Formula & Symmetry & System & Theory & Remark & Result \\
\hline
interstitially incorporated Ir in amorphous La2Hf2O7 & - & defect charge +1, E_F at mid-gap, mean over cells (lowest-energy site in each) & DD-PBE0 on r²SCAN geometries & not checked against measurements; a learned potential made the glass & E_sol vs. isolated Ir atom -4.15 eV \\
MoC & P-6m2, #187 & Mo-site Ni (Ni_{Mo}) & PBEsol on r²SCAN geometries & not checked against measurements & solution energy of Ni relative to bulk Ni and bulk Mo 3.05 eV \\
NiSi2 & Fm-3m, #225 & Ni-site Ge (Ge_{Ni}) & optB86b-vdW on r²SCAN geometries & not checked against measurements & solution energy of Ge relative to bulk Ge and bulk Ni 3.69 eV \\
interstitially incorporated Ni in amorphous GeSe & - & defect charge -1, E_F at mid-gap, mean over cells (lowest-energy site in each) & HSE06 on r²SCAN geometries & not checked against measurements; a learned potential made the glass & E_sol vs. isolated Ni atom -3.44 eV \\
interstitially incorporated W in amorphous Zr2Al2O7 & - & defect charge +3, E_F at mid-gap, mean over cells (lowest-energy site in each) & HSE06 on r²SCAN geometries & not checked against measurements; a learned potential made the glass & E_sol vs. isolated W atom -6.01 eV \\
hafnium carbide (HfC) & Fm-3m & Mn replacing C & optB86b-vdW on r²SCAN geometries & not checked against measurements & solution energy of Mn relative to bulk Mn and diamond 6.46 eV \\
BSG oxide with a 4:15 B-to-Si atomic ratio (simulation cell Si30B8O72) & - & one CO2 molecule, most stable location in one simulation box, center-to-nearest-atom distance in undisturbed glass: 2.67 Å, shortest contact: O···B 2.75 Å & PBE0-D3(BJ) on r²SCAN+rVV10 geometries & not checked against measurements; the glass is a bond-switching model; a lower site may be missing & binding energy of the dissolved species in the host (free gas as zero, negative if bound) -0.36 eV \\
V2AlC & P63/mmc & Ga on C's site & optB86b-vdW on r²SCAN geometries & not checked against measurements & solution energy of Ga relative to bulk Ga and diamond 5.28 eV \\